Calculations on hole carriers in G-La2Si2O7 in P21/c with r2SCAN+SOC (remark: The holes are so heavy that they may hop rather than move in bands, which the calculation assumes) yield a thermoelectric power at 300 K and a carrier density of 1e+18 cm⁻³ of 748 uV/K, a thermoelectric power at 300 K and a carrier density of 1e+19 cm⁻³ of 549 uV/K, a thermoelectric power at 300 K and a carrier density of 1e+20 cm⁻³ of 351 uV/K and a thermoelectric power at 300 K and a carrier density of 1e+21 cm⁻³ of 149 uV/K.
Calculations on conduction electrons in Ba6BiP3 in P21/m with HSE06+SOC yield a thermoelectric power at 600 K and a carrier density of 1e+18 cm⁻³ of -575 uV/K, a thermoelectric power at 600 K and a carrier density of 1e+19 cm⁻³ of -382 uV/K, a thermoelectric power at 600 K and a carrier density of 1e+20 cm⁻³ of -206 uV/K and a thermoelectric power at 600 K and a carrier density of 1e+21 cm⁻³ of -70 uV/K.
With DFT (r2SCAN), we obtain for BaLaON in Pca21 an upper limit of the phonon spectrum of 525 cm^-1, a frequency of the uppermost LO branch as q → 0 of 525 cm^-1, a first moment of the normalized phonon density of states of 208 cm^-1, a θ_D (from mean phonon frequency) of 400 K, a widest gap in the phonon density of states of 0 cm^-1 and an energy of zero-point lattice vibrations of 38.8 meV atom⁻¹.
Calculations on electrons in Na2Al(OH)4Cl in P4/nmm with r2SCAN+SOC yield a highest power factor normalised by the relaxation time at 300 K of 2.8 ×10¹⁰ W/(m K² s), a highest power factor normalised by the relaxation time at 600 K of 7.9 ×10¹⁰ W/(m K² s) and a highest power factor normalised by the relaxation time at 900 K of 14 ×10¹⁰ W/(m K² s).
With HSE06+SOC, we obtain for conduction electrons in double perovskite Sr2AlSbO6 a highest power factor normalised by the relaxation time at 300 K of 2.3 ×10¹⁰ W/(m K² s), a highest power factor normalised by the relaxation time at 600 K of 6.5 ×10¹⁰ W/(m K² s) and a highest power factor normalised by the relaxation time at 900 K of 12 ×10¹⁰ W/(m K² s).
Calculations on CaNiGe2 in Cmcm with DFT (r2SCAN) (remark: without LO-TO splitting) yield a highest phonon wavenumber at q = 0 (without LO–TO splitting) of 276 cm^-1.
With DFT (r2SCAN), we obtain for Sc6NbO12 in R-3 (remark: without LO-TO splitting) a highest phonon wavenumber at q = 0 (without LO–TO splitting) of 757 cm^-1.
With DFT (r2SCAN), we obtain for YBi(AsO4)2 in I-4m2 a largest thickness-shear coupling k² of 2.2 %, a largest effective transverse piezoelectric coefficient of a clamped film of 0.54 C/m2 and a maximum energy harvesting figure of merit of 2.1 GPa.
Calculations on Ca3Mn2O7 in Cmc21 (at 300 K) with r2SCAN+U yield a phonon frequency below which 50% of the heat is carried for a grain size of 100 nm of 87 cm^-1 and a phonon frequency below which 90% of the heat is carried for a grain size of 100 nm of 359 cm^-1.
Calculations on Li2Sn(OH)6 in P21/c with DFT (r2SCAN) yield a specific isochoric heat capacity c_v at T = 298 K of 0.872 J/g·K.
Calculations on Ca3Zn3Al in Cmcm with DFT (r2SCAN) yield a superconducting Tc (mu* = 0.10) of 0.24 K and a superconducting Tc (mu* = 0.16) of 0.00 K.
Calculations on Tl3AsS4 fangite (at 300 K) with r2SCAN+rVV10 yield a phonon frequency below which 50% of the heat is carried for a grain size of 100 nm of 18 cm^-1 and a phonon frequency below which 90% of the heat is carried for a grain size of 100 nm of 86 cm^-1.
With r2SCAN and r2SCAN+rVV10, we obtain for Ba2Sr2As2O in I4/mmm a static dielectric constant ε_0 of 26.2.
With r2SCAN and r2SCAN+rVV10, we obtain for BaSr2CaS4 in P2/m an ε_∞ of 4.43, an ionic permittivity of 7.76, a RI of 2.10, a n_max − n_min of 0.004, a reflectance in the transparent region below the gap of 0.127 and an electronic part of the polarisability (α_el) of 28.1 Å³ per formula unit.
Calculations on hole carriers in KAlTe2 in I4/mcm with r2SCAN+SOC yield a highest power factor normalised by the relaxation time at 300 K of 12 ×10¹⁰ W/(m K² s), a highest power factor normalised by the relaxation time at 600 K of 28 ×10¹⁰ W/(m K² s) and a highest power factor normalised by the relaxation time at 900 K of 39 ×10¹⁰ W/(m K² s).
With r2SCAN+rVV10 and r2SCAN, we obtain for Ba2Zn2Sb2O in P63/mmc a frequency ω of the strongest infrared-active mode of 459 cm^-1, an integrated IR intensity (strongest peak) of 1463 km/mol, a total infrared absorption intensity of 3446 km/mol and a largest ω_LO among the polar modes of 517 cm^-1.
Calculations on BaAgAs in P63/mmc with r2SCAN+rVV10 yield a sum of the elastic compliance constants s11 and s12 at 0 K of 7.57 1/TPa, a S13 at 0 K of -2.97 1/TPa and a S33 at 0 K of 16.4 1/TPa.
With DFT (r2SCAN), we obtain for KVP2S7 in C2 (remark: without LO-TO splitting) a highest phonon wavenumber at q = 0 (without LO–TO splitting) of 596 cm^-1.
With DFT (r2SCAN), we obtain for GaNbO4 in C2/m a frequency ω of the strongest infrared-active mode of 487 cm^-1, an integrated IR intensity (strongest peak) of 1801 km/mol, a total infrared absorption intensity of 7375 km/mol and a largest ω_LO among the polar modes of 1018 cm^-1.
Calculations on CaB2N2H10 in C2 with DFT (r2SCAN) yield a NLO coefficient d_powder of 0.32 pm/V, a maximum second-order NLO coefficient d for co-polarized fundamental and SH waves of 0.46 pm/V and a nonlinear optical Miller delta δ_M of 0.054 pm/V.
With HSE06+SOC, we obtain for holes in Al2Se3 in Cc a thermoelectric power at 900 K and a carrier density of 1e+18 cm⁻³ of 730 uV/K, a thermoelectric power at 900 K and a carrier density of 1e+19 cm⁻³ of 531 uV/K, a thermoelectric power at 900 K and a carrier density of 1e+20 cm⁻³ of 334 uV/K and a thermoelectric power at 900 K and a carrier density of 1e+21 cm⁻³ of 141 uV/K.
With r2SCAN+U and HSE06, we obtain for NiSc2SnO6 in R3 (remark: signs depend on the cell's orientation) a d11 of 0.8 pC/N, a d14 of 1.4 pC/N, a d15 of 3.3 pC/N, a d22 of 1.2 pC/N, a d31 of 0.1 pC/N and a d33 of -1.5 pC/N.
Calculations on MgCdTe2 in Cm with r2SCAN+rVV10 yield a calculated band gap of 2.05 eV.
Calculations on Pr2O2(CN2) in P-3m1 with DFT (r2SCAN) yield a specific isochoric heat capacity c_v at T = 298 K of 0.367 J/g·K.